Computed values

DFT-r2SCAN predicts that Si on In's site next to Zn on In's site in bixbyite In2O3 [Ia-3] (charge 0, on the In site with 6 O at 2.13 to 2.23 Å) (remark: such values missed their lab check, which had only other elements) has an initial-state In 3d binding-energy shift from the perfect crystal (one atom 3.8 Å from the defect's centre) of -0.02 eV, an initial-state In 3d binding-energy shift from the perfect crystal (one atom 4.4 Å from the defect's centre) of -0.11 eV, an initial-state In 3d binding-energy shift from the perfect crystal (one atom 4.6 Å from the defect's centre) of -0.23 eV and an initial-state In 3d binding-energy shift from the perfect crystal (one atom 5.7 Å from the defect's centre) of 0.36 eV.